Calculated properties

Within MS-PBEl, HfAgNiCu in Pmmm is found to have a DOS within ~0.2 eV of E_F of 0.583 states/eV per atom and an average v_F of 4.653 10⁵ m/s.